## MoS2 (space group Pa-3), at 2 gigapascals
HSE06 results
magnetic moment: 0.67 μB/atom

## C4H6N2S2Sn (space group Pmmn), at 3 gigapascals
rVV10 results
electron effective mass m*: 0.90 m₀

## ScGa2Al2 (space group I4/mmm)
GGA-PBEsol results
enthalpy of formation: -0.26 eV/atom

## Ge3Si2C (space group Cm), at 3 gigapascals
r²SCAN results
volume per atom: 17.1 Å3/atom

## NiIn5 (space group I4/mcm)
WC results
enthalpy of formation: -0.01 eV/atom

## SnH3Cl (space group Cmc21)
LDA results
orientationally averaged effective hole mass (harmonic average): 1.653 m₀

## Ag3CuY4Te8 (space group P-4), in the Ag3CuIn4Te8 lattice
B1WC results
calculated Eg (direct): 2.418 eV

## MgMn6Se5Te2 (space group R3m)
PBEsol+DMFT results
max. long-lived d moment (PM state): 4.831 μ_B
maximum short-time (τ = 0) d-shell moment: 4.848 μ_B

## In3GaS4 (space group P3m1)
rev-vdW-DF2 results
electron effective mass m*: 0.14 m₀

## Ba3CaSe4 (space group P4/mmm)
PET-OMat-S (machine-learned potential) results
compression modulus: 37 GPa

## RbScS2 (space group P6_3/mmc)
LDA results
calculated band gap: 1.51 eV

## SrMg2Cu2 (space group I4/mmm)
r²SCAN results
density of electronic states g(E) within roughly 0.2 eV on either side of the Fermi level: 0.509 states/eV per atom
shear modulus (VRH average): 19.94 GPa
aggregate Young's modulus Y (VRH): 52.35 GPa
elastic constant C11: 64.29 GPa
elastic constant C12: 37.42 GPa
elastic constant C13: 35.55 GPa

## MgPd4Pt4 (space group I4/mmm)
GGA-PBEsol results
enthalpy of formation: -0.25 eV/atom

## Co4Mn3Fe (space group Im-3m)
r²SCAN results
magnetic moment: 2.15 μB/atom

## BaCaPb4 (space group Pnma)
r2SCAN+SOC results
density of electronic states g(E) within roughly 0.4 eV on either side of the Fermi level: 0.466 states/eV per atom

## FeIr2Al3 (space group P4/mmm)
HSE06 results
remark: doubtful: it includes the strain energy of another functional's geometry
enthalpy of formation: -0.79 eV/atom